YPt6In (space group P4/mmm) / r2SCAN meta-GGA / In 5p PDOS per atom integrated over occupied states 2.0 / occupied In 5p band center relative to the Fermi level -4.74 eV